| Compound | Space group | Case | Method | Result |
|---|---|---|---|---|
| RuCoSi2 | P21 | (100) slab, film thickness 9.2 Å | DFT-PBE | average nearest-neighbor distance 2.317 Å; film thickness measured between the outermost atomic centers 8.009 Å; shortest interatomic distance 2.300 Å |
| monoclinic ZrO2 | P21/c | (010) surface, 7.9 Å film | DFT-PBE | average nearest-neighbor distance 2.027 Å; film thickness measured between the outermost atomic centers 6.833 Å; shortest interatomic distance 1.932 Å |
| ordered GaSe0.5S0.5 | R3m | freestanding sheet, 1 layer thick | PBE+D3(BJ) | average nearest-neighbor distance 2.420 Å; thickness t measured between outermost atomic centres 4.750 Å; length of lattice vector a 3.691 Å |
| ordered In0.5Ga0.5N | - | (010) slab, about 12 Å thick, orientation given in the ordered crystal's axes, with scandium in place of the outermost indium | DFT-PBEsol | average nearest-neighbor distance 1.984 Å; thickness t measured between outermost atomic centres 9.386 Å; distance from a substituent to the closest unsubstituted atom of the slab 1.986 Å |
| ordered Ga0.5Al0.5N | P3m1 | (11-20) slab, film thickness 4.7 Å | DFT (LDA) | average nearest-neighbor distance 1.833 Å; film thickness measured between the outermost atomic centers 3.224 Å; shortest interatomic distance 1.777 Å |
| RbNaTiF6 | F-43m | (110) slab, film thickness 9.0 Å | DFT-PBE | average nearest-neighbor distance 2.033 Å; film thickness measured between the outermost atomic centers 8.664 Å; shortest interatomic distance 1.825 Å |
| wurtzite gallium(III) arsenide | - | (10-10) slab, film thickness 10.4 Å | DFT-PBEsol | average nearest-neighbor distance 2.432 Å; film thickness measured between the outermost atomic centers 8.645 Å; shortest interatomic distance 2.377 Å |
| Cd2ZnS2Se | Imm2 | (100) slab, film thickness 4.1 Å | DFT-PBEsol | average nearest-neighbor distance 2.342 Å; film thickness measured between the outermost atomic centers 2.750 Å; shortest interatomic distance 2.261 Å |
| Rh2O3(II)-type aluminium oxide | - | (100) slab, film thickness 3.5 Å | DFT-PBE | average nearest-neighbor distance 1.829 Å; film thickness measured between the outermost atomic centers 2.233 Å; shortest interatomic distance 1.817 Å |
| maslovite (PtBiTe) | - | (001) slab, film thickness 13.5 Å | DFT-PBE | average nearest-neighbor distance 2.743 Å; film thickness measured between the outermost atomic centers 11.89 Å; shortest interatomic distance 2.695 Å |
| V | - | (110) film, about 11 Å thick, with Mn for the outermost V | DFT-PBE | average nearest-neighbor distance 2.382 Å; thickness t measured between outermost atomic centres 7.906 Å; distance from a substituent to the closest unsubstituted atom of the slab 2.328 Å |
| lanthanum yttriate | - | (010) slab, about 8 Å thick, orientation given in the ordered crystal's axes, with lutetium in place of the outermost lanthanum | DFT-PBEsol | average nearest-neighbor distance 2.150 Å; thickness t measured between outermost atomic centres 5.971 Å; distance from a substituent to the closest unsubstituted atom of the slab 2.096 Å |
| SnSb2Te4 | R-3m | freestanding sheet, N = 2 layers | rev-vdW-DF2 | average nearest-neighbor distance 3.075 Å; thickness t measured between outermost atomic centres 25.00 Å; average interlayer spacing 13.88 Å |
| CoNiGeSi | P21 | (100) surface, 9.1 Å film | DFT-PBE | average nearest-neighbor distance 2.338 Å; film thickness measured between the outermost atomic centers 7.904 Å; shortest interatomic distance 2.289 Å |
| TaVO5 | P21/m | (010) surface, 3.7 Å film | DFT-r2SCAN | average nearest-neighbor distance 1.749 Å; film thickness measured between the outermost atomic centers 2.189 Å; shortest interatomic distance 1.609 Å |
| Na3Cl2Br | P-6m2 | (11-20) slab, film thickness 6.0 Å | DFT-PBE | average nearest-neighbor distance 2.725 Å; film thickness measured between the outermost atomic centers 4.352 Å; shortest interatomic distance 2.642 Å |
| In5GaAs6 | Cm | (010) slab, film thickness 6.5 Å | DFT-PBE | average nearest-neighbor distance 2.609 Å; film thickness measured between the outermost atomic centers 4.924 Å; shortest interatomic distance 2.532 Å |
| ordered Cd0.5Hg0.5Te | R3m | (11-20) slab, film thickness 7.1 Å | DFT-PBE | average nearest-neighbor distance 2.822 Å; film thickness measured between the outermost atomic centers 5.089 Å; shortest interatomic distance 2.805 Å |
| NbGa3 | I4/mmm | (100) slab, film thickness 5.7 Å | DFT-PBEsol | average nearest-neighbor distance 2.678 Å; film thickness measured between the outermost atomic centers 3.884 Å; shortest interatomic distance 2.596 Å |
| ordered Ta0.5Nb0.5Al3 | C2/m | (010) slab, film thickness 9.6 Å | DFT-PBEsol | average nearest-neighbor distance 2.688 Å; film thickness measured between the outermost atomic centers 7.702 Å; shortest interatomic distance 2.643 Å |
| hexagonal molybdenum monophosphide | - | (11-20) slab, film thickness 9.7 Å | DFT-PBE | average nearest-neighbor distance 2.426 Å; film thickness measured between the outermost atomic centers 8.386 Å; shortest interatomic distance 2.375 Å |
| Co2ZrSi2 | I4/mmm | (100) slab, film thickness 3.7 Å | DFT-PBEsol | average nearest-neighbor distance 2.303 Å; film thickness measured between the outermost atomic centers 2.444 Å; shortest interatomic distance 2.207 Å |
| β-gallium monosulfide | - | freestanding sheet, N = 3 layers | PBE+D3(BJ) | average nearest-neighbor distance 2.341 Å; thickness t measured between outermost atomic centres 20.05 Å; average interlayer spacing 7.705 Å |
| cobalt metal | - | (110) slab, thickness ≈ 9 Å, Fe substituted for the outermost Co | DFT-PBEsol | average nearest-neighbor distance 2.406 Å; thickness t measured between outermost atomic centres 7.246 Å; distance from a substituent to the closest unsubstituted atom of the slab 2.391 Å |
| ordered Hf0.5Zr0.5SeTe | Cm | freestanding sheet, 1 layer thick | PBE+D3(BJ) | average nearest-neighbor distance 2.737 Å; thickness t measured between outermost atomic centres 3.393 Å; length of lattice vector a 3.821 Å; b-axis lattice constant 6.608 Å |
| WNbO4 | Cmmm | (010) slab, film thickness 7.0 Å | DFT-PBEsol | average nearest-neighbor distance 1.942 Å; film thickness measured between the outermost atomic centers 6.867 Å; shortest interatomic distance 1.871 Å |
| MnFePtCo | P4mm | (110) surface, 4.1 Å film | DFT-PBE | average nearest-neighbor distance 2.448 Å; film thickness measured between the outermost atomic centers 2.162 Å; shortest interatomic distance 2.324 Å |
| ordered Ga0.75Al0.25P0.5As0.5 | Cm | (010) slab, film thickness 4.0 Å | DFT-PBE | average nearest-neighbor distance 2.347 Å; film thickness measured between the outermost atomic centers 2.627 Å; shortest interatomic distance 2.308 Å |
| NiAs-type magnesium telluride | P63/mmc | (10-10) slab, film thickness 7.2 Å | DFT-r2SCAN | average nearest-neighbor distance 2.918 Å; film thickness measured between the outermost atomic centers 6.049 Å; shortest interatomic distance 2.909 Å |
| NaCl-type barium monoselenide | - | (001) slab, film thickness 13.1 Å | DFT-PBEsol | average nearest-neighbor distance 3.225 Å; film thickness measured between the outermost atomic centers 9.783 Å; shortest interatomic distance 3.208 Å |
| titanium sesquioxide | R-3c | (0001) slab, film thickness 4.6 Å | DFT (LDA) | average nearest-neighbor distance 1.852 Å; film thickness measured between the outermost atomic centers 2.731 Å; shortest interatomic distance 1.818 Å |
| platinum digermanide | Pnnm | (001) slab, film thickness 7.3 Å | DFT-PBEsol | average nearest-neighbor distance 2.454 Å; film thickness measured between the outermost atomic centers 5.614 Å; shortest interatomic distance 2.422 Å |